First-principles data

LAK on r2SCAN geometries gives an H atom (of a hydroxyl; nearest O at 0.969 and 2.38 Å; its O has In at 2.21 Å (which has 6 O), In at 2.22 Å (5 O), In at 2.55 Å (4 O)) at interstitial H (charge -1; as a hydroxyl; nearest metals In at 2.6 Å, Ga at 2.6 Å, In at 2.6 Å, In at 2.6 Å and Ga at 2.9 Å) in amorphous In-Ga-Zn oxide (In:Ga:Zn = 3:2:1) (remark: such values missed their lab check, which had only other elements; a learned potential made the glass; it may ionize in a larger cell; metals trap two of the electrons, and in HSE06 such forms are almost never as stable as charge +1) a quadrupole coupling C_Q of ²H of 0.290 MHz and a field-gradient asymmetry η of 0.03.